Ge1 Rh5 Si2 in Pbam, No. 55 by MACE-MPA-0 (machine-learned potential) → Hill-averaged shear modulus G_H 81.34 GPa, Young's modulus E in the Hill approximation 216.1 GPa, maximum zone-centre phonon frequency ω_max of the modelled cell 350.2 cm^-1, E_mix (ref. Rh5Si3 and Rh5Ge3, both Pbam) 18.86 meV/atom, ν_H 0.329, polycrystalline P-wave velocity 5.746 km/s
CsMgTlTe2 (cesium magnesium thallium telluride) in C2/m, No. 12 by HSE → computed electronic band gap 2.09 eV
Ta-Pd-Au compound Ta2Pd9Au in P4/mmm, No. 123, neutral vacant Pd site (site 4 of 4), relative to the pure elements, supercell of 24 atoms by vdW-DF-C09 (remark: doubtful: it includes the strain energy of another functional's geometry) → defect formation energy 2.49 eV
La-Pd-Ir-Sn compound La2Pd3IrSn4 in C222, No. 21, Ni replacing Pd (4-fold site), substitution level 1/9 by optB88-vdW (remark: doubtful: it includes the strain energy of another functional's geometry) → substitution energy 0.69 eV